Calculated properties

Sr2BiTaO6 in Pmm2, orthorhombic | DFT-r2SCAN | hole effective mass (harmonic mean over directions): 1.134 mₑ
Sc2AlN3 in Immm, orthorhombic, (001) biaxial strain, ε = +1% | DFT-PBEsol | hole effective mass (harmonic mean over directions): 0.405 mₑ | E_strained − E_unstrained: 3.193 meV per atom | mean biaxial stress (tension positive): 4.915 GPa
MgGeO2 in Cmc2_1, orthorhombic | r2SCAN+rVV10 | hole effective mass (harmonic mean over directions): 1.018 mₑ
In2AlN3 in P-3m1, trigonal, under an applied pressure of 8 GPa | PW91 (remark: doubtful) | hole effective mass (harmonic mean over directions): 0.685 mₑ
GaScBN3 in P3m1 | DFT-PBE | hole effective mass (harmonic mean over directions): 0.654 mₑ
ScBi2FeO6 in R3, rhombohedral | DFT-PBE | hole effective mass (harmonic mean over directions): 3.356 mₑ | largest on-site spin moment: 3.928 Bohr magnetons
YAgSTe in Pmm2, -1% biaxial strain in the (001) plane | DFT-PBEsol (remark: doubtful: the gap is so narrow that the bands may be inverted) | hole effective mass (harmonic mean over directions): 0.719 mₑ
TlInSeTe in Ima2, orthorhombic, (010) biaxial strain, ε = -1% | DFT-PBE | hole effective mass (harmonic mean over directions): 0.329 mₑ | E_strained − E_unstrained: 0.896 meV per atom | mean biaxial stress (tension positive): -0.448 GPa
HfPI in P3m1 | PBE+D3(BJ) (remark: doubtful) | hole effective mass (harmonic mean over directions): 1.031 mₑ
cubic LaAlO3 in Pm-3m | PBE+D3(BJ) (remark: doubtful) | hole effective mass (harmonic mean over directions): 0.905 mₑ
Na5F3Cl2 in R-3m, at 3 GPa | DFT-PBEsol | hole effective mass (harmonic mean over directions): 1.131 mₑ
CdZn3O4 in Cm, monoclinic | DFT-PBE | hole effective mass (harmonic mean over directions): 0.231 mₑ